Simulation summary

crystal	space group	method	result
orthorhombic Mg6Zn5Al	#65	r2SCAN meta-GGA	imaginary part of the dielectric constant due to interband transitions at 3 eV 7.5; imaginary part of the dielectric constant due to interband transitions at 5 eV 1.2
monoclinic KNaSc2Cl8	#10	r2SCAN+rVV10	DOS effective mass m_d* of the conduction band 8.2 mₑ; effective conduction band density of states (300 K) 5.9e+20 cm^-3; energy offset of the second conduction band from the first 0.45 eV; effective hole mass 6.0 mₑ; m_dh* 13 mₑ; VB effective density of states at 300 K 1.2e+21 cm^-3
hexagonal lithium arsenide (Li3As)	#194	r2SCAN meta-GGA	VB1–VB2 splitting 0.00 eV
hexagonal Hf6CoZn2	#189	r2SCAN meta-GGA	site-resolved magnetic moment (Co) 0.04 μ_B